* triply charged cation [In(C2H8N2)3]³⁺ in water, octahedral, singlet, ligand bound by 6 amine N; ligand, in any protonation state: ethylenediamine: ωB97M-V/SMD//B3LYP-D4 with no outer waters intrinsic atomic orbital partial charge on indium 1.45 e, mean intrinsic atomic orbital charge per ethylenediamine ligand 0.52 e, charge of the most positive hydrogen atom in the intrinsic atomic orbital basis 0.344 e